First-principles data

α-cristobalite SiO2(101) with 4.9 single silanols per nm², band of the C-O stretch of CO bonded to Ru (the higher in wavenumber of 2 such; one mode per cell) at the reacting site after the step O-Ru(C5H5)(CO)2* + H2O → O-Ru(OH)(CO)2* + CpH (earlier: RuCpEt(CO)2 binds at O-H and loses Et as C2H6), 1.6 nm² cell by GGA-PBEsol (remark: not checked against measurements; the product may have lower forms) -> IR intensity per cell with the field normal to the surface 220 km/mol
Si(001)-(2×1) slab with the remaining surface sites passivated by hydrogen, band of the umbrella of GeH3 bonded to Ge (one mode per cell) at the reacting site after the step Ge2H6(g) → Ge2H5* + H* (at the two atoms of one dimer (bare Ge and bare Ge)), simulation cell of 2.4 nm² by rev-vdW-DF2 (remark: not checked against measurements; the product may have lower forms) -> IR intensity per cell with the field normal to the surface 1.6 km/mol